{"formula": "B-niobia", "sg": "No. 15", "case": "F in an interstitial position", "xc": "G0W0@r2SCAN + r2SCAN relaxation energies", "remark": "a lower state may be missing; the host's gap is unsure; the carriers probably lie mostly on the host's atoms; the guest may have taken a host atom's site; not converged with the cell's size; not checked against measurements", "trap level Et − Ev (+2/+1) [eV]": 1.81}
{"formula": "4H-silicon carbide", "case": "Si-Ti pair (Si_C–Ti_Si), 4H polytype, charge +3, spin 1/2, on the quasi-cubic site of C and the quasi-cubic site of Si, about Cs symmetry, nucleus: Si with 3 C at 1.87 to 1.91 Å, 2.65 Å from the atom with the most spin, mean of 2 alike", "xc": "DD-PBE0 on HSE06 geometries", "remark": "the ground state is unsure", "Voronoi spin population of the atom [electrons]": 0.104}
{"formula": "subsurface interstitial H under the ferromagnetic Ni(100) surface", "case": "1.8 H atoms/nm², most stable site up to 2.15 Å deep", "xc": "rev-vdW-DF2", "remark": "this method missed its lab check on pure metals", "hydrogen absorption energy E_abs referenced to gas-phase 1/2 H2 (negative values are exothermic) [eV]": 0.21, "energy referenced to hydrogen adsorbed on the surface [eV]": 0.70}
{"formula": "bare GaN(10-10)", "case": "surface Ga atom (bonded to 3 N, and to C of the adsorbate; 0.1 Å above the adsorbate-free surface's top heavy atom) beside intact adsorbed AlEt3, coverage 1.01 per nm²", "xc": "r2SCAN+rVV10", "remark": "at best metastable, as a reacted form is lower", "smallest bonded Ga–N distance [Å]": 1.87, "longest Ga–N bond length [Å]": 1.97, "Ga(surface)-C(adsorbate) bond distance [Å]": 2.18}
{"formula": "aqueous-phase Si–Cl bond scission in SiCl2(OH)-Cl by water (aided by HF)", "case": "3 further explicit waters, etchant at 1 mol/L, associative path", "xc": "B3LYP-D4/C-PCM", "remark": "this method missed its lab check; another of the molecules may react from a side branch more easily", "Gibbs free energy increase at 25 °C between the two points that define the ωB97M-V barrier [kJ mol⁻¹]": 55.2}
{"formula": "the reaction TiCpCl3(g) + 2 (CH3)3CNH2(g) → TiN(s) + CpH(g) + CH3C(CH2)CH3(g) + CH3C(CH3)NH(g) + CH3(g) + 3 HCl(g)", "xc": "optB88-vdW//rev-vdW-DF2", "remark": "this method missed its lab check, putting depositions too far uphill", "electronic contribution to the reaction energy [eV]": 5.55, "reaction free energy at 200 °C with each gas at 1 bar [eV]": 2.03, "reaction free energy at 300 °C with each gas at 1 bar [eV]": 1.43, "reaction free energy at 400 °C with each gas at 1 bar [eV]": 0.84}
{"formula": "clean β-Si3N4(0001) slab", "case": "C atom (in C8H12Pt; bonded to 3 C) of reacted Pt(MeCp)Me3 (split into C9H15Pt (on N and Si) and H (on N)), coverage 0.67 per nm²", "xc": "PBEsol ΔSCF on r2SCAN+rVV10 geometries", "remark": "its lab check passed, but had no case like this; the surface is metastable, as it has a lower form; other products may be lower; less sure, as electrons probably drifted into a level that the hole pulls down", "C 1s core ionization energy (relative to the vacuum level of the surface with no adsorbate, calibrated using one experimental peak) [eV]": 290.73}
{"formula": "aluminum nitride", "case": "Sc-Si pair (Sc_Al–Si_Al), in its lowest form at each charge", "xc": "r2SCAN meta-GGA", "remark": "not checked against measurements", "trap level Et − Ev (0/−1) [eV]": 4.71, "pressure derivative of the (0/-1) level position above the valence-band maximum [meV/GPa]": 19, "d(EC − ET)/dp, 0/-1 level [meV/GPa]": 23}
{"formula": "ordered Ga0.75Al0.25P", "sg": "No. 215", "case": "Na substitutional on Ga, an ordered alloy", "xc": "DD-RSH-CAM", "remark": "a charge may not be stable; a further charge may be stable", "maximum stable charge state [e]": 4}
{"formula": "gas-phase dissociative ionization e⁻ + AsH(NEtMe)2 → AsH(NEtMe)⁺ + NEtMe + 2 e⁻", "xc": "B2GP-PLYP-D3(BJ)//ωB97X-D3(BJ)", "remark": "not checked against measurements", "thermochemical onset at 0 K [eV]": 8.85}
{"formula": "hydroxylated hexagonal (wurtzite) ZnO(10-10) with terminal OH at 3.0, bridging OH at 3.0 and H2O at 3.0 per nm²", "case": "surface O atom (bonded to Zn, and to Si of the adsorbate; accepting 2 H bonds from O; 0.1 Å above the adsorbate-free surface's top heavy atom) beside the adsorbed product of the step O-H* + SiH2Cl2 → O-SiH2Cl* + HCl, coverage 0.75 per nm²", "xc": "r2SCAN on r2SCAN+rVV10 geometries", "remark": "the product may have lower forms", "net Bader charge of the oxygen atom in the ground state [e]": -1.50, "O Bader charge (core-hole state, incl. hole charge) [e]": -0.88}
{"formula": "tantalum phosphide", "sg": "No. 109", "case": "free-standing (001) nanofilm (thickness 0.57 nm), 4 atomic layers, unlike faces with the top one Ta-terminated, with 9 H atoms/nm² adsorbed in an ordered layer on the top face, 300 K, current along the less conductive in-plane <100> axis", "xc": "r2SCAN meta-GGA", "remark": "not checked against measurements; the relaxation wasn't fully converged; magnetic here, unlike the bulk, perhaps spuriously; functionals differ widely on its moments", "ballistic conductance per width G/W at -0.2 eV relative to the Fermi level [G₀/nm]": 3.58, "ballistic conductance per width G/W at -0.1 eV relative to the Fermi level [G₀/nm]": 3.12, "ballistic conductance per width G/W at +0.1 eV relative to the Fermi level [G₀/nm]": 2.24, "ballistic conductance per width G/W at +0.2 eV relative to the Fermi level [G₀/nm]": 2.21}
{"formula": "SnClI3 + HI → SnI4 + HCl (gas-phase protonolysis)", "xc": "PBE0-D3(BJ)//ωB97X-D3(BJ)", "molar reaction enthalpy ΔrH at T = 298 K [kJ mol⁻¹]": -25.3}
{"formula": "H at an interstitial site in amorphous Sn-Zn oxide (Sn:Zn = 2:1 at. ratio)", "case": "mean over sites", "xc": "HSE06 hybrid DFT", "remark": "a learned potential made the glass; not checked against measurements; the RPA puts such levels lower in energy", "depth of the (+1/-1) level below the conduction band edge with only the hydride included in charge state -1 [eV]": -1.22}
{"formula": "near-interfacial H_i defect in an a-Al2O3/a-SiO2 stack", "case": "4.3 Å into the amorphous SiO2 from interface 2, bonded to 1 O at charge +1, bonded to 1 Si at charge -1", "xc": "HSE06 hybrid DFT", "remark": "one site in one model; its depth differs with its charge; this method missed its lab check", "E(+1/-1) − EV, with EV of amorphous Al2O3 [eV]": 4.10, "EC − Et (+1/-1, a-Al2O3) [eV]": 1.34, "E(+1/-1) − EV, with EV of amorphous SiO2 [eV]": 4.59, "EC − Et (+1/-1, a-SiO2) [eV]": 2.88}
{"formula": "SiO2 on pseudomorphic Si0.75Ge0.25(110) with the in-plane lattice constant of Si", "case": "Si dangling bond (backed by three Si, a centre of the Pb family) near the interface, 0.7 Å into the Si0.75Ge0.25 from interface 2, total charge 0, reaction: Si-H + HF → Si-F + H2", "xc": "r2SCAN+rVV10", "remark": "one path at one site in one model; an end point may not be fully relaxed; the products have a lower arrangement; not checked against measurements", "final-state energy relative to the isolated neutral passivated site and gas-phase HF [eV]": 0.42}
{"formula": "bare tetragonal W2N(001), of the β-Mo2N type", "case": "etch step HBr(g) → Br (on 2 W) + H (on 1 W) (HBr splitting its H-Br bond, starting over W and N), 1.46 nm² cell", "xc": "RPBE//r2SCAN+rVV10", "remark": "not checked against measurements; its electronic state is in doubt; the surface is metastable, as it has a lower form", "energy change from the separated reactants to the product [eV]": -2.13}
{"formula": "Ru in place of Cu at a Σ5 symmetric tilt grain boundary in FCC Cu (boundary plane (210), tilt axis [001])", "case": "one Ru atom per 0.14 nm² of boundary, pulled along its normal at 0 K with the lateral lattice held, 30-site bicrystal 3.6 Å across at its narrowest with boundaries 12 Å apart", "xc": "r2SCAN meta-GGA", "largest atomic magnetic moment (at the highest normal stress) [μB]": 2.2}
{"formula": "third transition state for Ga–As bond cleavage in Ga(OH)2(H2O)-AsH2 (GaAs cluster model) by HCl in water", "case": "3 further explicit waters, etchant at 1 mol/L, its parts already together, a path on which the metal first binds the new group; at this point: Ga-As breaks", "xc": "B3LYP-D4/C-PCM", "r(Ga–As_leaving) [Å]": 3.078, "magnitude of the imaginary wavenumber [cm⁻¹]": 42}
{"formula": "migration of atomic oxygen out toward the stepped (10-15) face of ruthenium", "case": "the most weakly bound atom of an adsorbed layer of 14.8 O atoms/nm² (15 per cell), with the others left on the surface, from its most stable site up to 2.15 Å deep to that on the surface", "xc": "BEEF-vdW on rescaled rev-vdW-DF2 geometries", "remark": "not checked against measurements; the highest saddle may be that of a move along the surface", "overall barrier height excluding zero-point energy [eV]": 0.64}
{"formula": "amorphous mixed oxide of indium, gallium and zinc in the atomic proportions 2:3:1", "case": "Zn atom (bonded to 4 O; 2.00 Å from the defect) at an O vacancy (charge +2; the missing O was bonded to 2 In and 2 Zn; nearest metals In at 1.8 Å, Zn at 2.0 Å, Zn at 2.3 Å, In at 3.0 Å and Ga at 3.3 Å)", "xc": "r2SCAN meta-GGA", "remark": "such values missed their lab check; a learned potential made the glass", "⁶⁷Zn NQCC (C_Q) [MHz]": 32.7, "asymmetry ηQ of the quadrupole coupling tensor": 0.64}
{"formula": "niobium trialuminide", "sg": "No. 139", "case": "Ge substitutional on Nb", "xc": "r2SCAN meta-GGA", "remark": "not checked against measurements", "heat of solution of germanium (references: bulk Ge and bulk Nb) [eV]": 4.49}
{"formula": "V_O near the m-ZrO2(001)/a-SiO2 interface", "case": "2.6 Å into the monoclinic ZrO2 from interface 2, at a site bonded to 4 Zr", "xc": "r2SCAN meta-GGA", "remark": "one site in one model; the same calculation in HSE06 missed its lab check", "spacing of the (q/q−1) and (q+1/q) charge transition levels, U_eff = ε(q/q−1) − ε(q+1/q), at q = +1 [eV]": 0.21}
{"formula": "amorphous indium-gallium oxide (3:1 In:Ga)", "case": "O atom (of those within 4 Å) whose 1s level changes most at an O vacancy holding one H (charge +1)", "xc": "r2SCAN ΔSCF", "remark": "not checked against measurements; a learned potential made the glass; without the cell's charged background, about 0.2 eV higher per unit of positive charge; some sites aren't minima in HSE06; some sites include a lasting rearrangement of the glass", "mean O 1s core-level binding-energy shift over the 7 sites bonded to 4 In (relative to the O mean in the defect-free film) [eV]": 0.08}